Computed values

Ba2Ag4Se5 (C2/m) / r2SCAN+rVV10 / ΔH$_f$: -0.97 eV atom⁻¹
Cu2AuTaTe4 (P-42m), (001) surface / r2SCAN+rVV10 / surface energy per unit area: 0.50 J/m2
GeH$_2$O$_4$Sr (Fdd2) / HSE / HSE06 conduction-band complexity factor: 1 / effective mass m* of electrons along the axis of smallest mass from the HSE06 hybrid functional: 0.43 m_e / m$_e$* (HSE06, heaviest direction): 0.45 m_e / minimum vertical separation between the two lowest conduction bands near the CBM (HSE06): 2.7 eV / assured HSE06 conduction-band complexity factor: 1 / assured electron density-of-states effective mass (HSE06): 0.43 m_e
B$_2$MgO$_5$Sr (C2/c) / r²SCAN / total magnetic moment per atom: 0.00 μ_B/atom
Al$_2$Ga$_2$Si$_7$Th$_6$Zn$_3$ (P3m1) / r²SCAN / total magnetic moment per atom: 0.00 μ_B/atom
Ge$_4$Mn$_5$O$_{18}$ (C2/m) / HSE / computed lowest direct bandgap: 3.60 eV
Ni8CrGe8Te7O48 (P312) / r2SCAN+U / volume per atom: 10.5 Å³ per atom
Mg$_4$PoSe$_3$ (Pmn2$_1$) / r2SCAN+rVV10 / lowest antisite pair formation energy: 5.40 eV
Au$_{14}$Ba$_{13}$Bi$_{14}$ (P-3), (2-1-11) facet / r²SCAN / E$_{vac}$ − E$_F$: 3.74 eV
Al$_2$CaO$_4$ (P2$_1$/m) / r2SCAN+U ΔSCF, scaled to measurement / estimated lowest 4f→5d absorption energy of Ce³⁺: 3.23 eV
AlCsO$_4$Te (Cmc2$_1$) / r²SCAN / ΔH$_f$: -2.10 eV atom⁻¹
F$_8$GeMn (C2/m) / r2SCAN+rVV10 / total magnetic moment per atom: 0.00 μ_B/atom
Ba$_5$OZn$_3$ (P4/mmm), (001) facet / r²SCAN (remark: on the BaO side of (001), N next to Ba, H to Ba and O) / r2SCAN NH$_3$* dissociation barrier: 0.24 eV / E$_{TS}$(NH$_3$ dissociation, r²SCAN): -0.32 eV
Al$_3$Pt (Pnma) / r²SCAN / volume per atom: 16.2 Å³ per atom
Ca$_{10}$O$_{25}$V$_6$ (P-6) / derived from HSE06, and from the study of self-trapping (r2SCAN+rVV10, with the carrier's self-interaction removed) / computed band gap E$_g$ less the depth of the STH state: 1.96 eV
AlCrS3 (Cmc21), (010) surface / r2SCAN+rVV10 / surface energy per unit area: 0.15 J/m2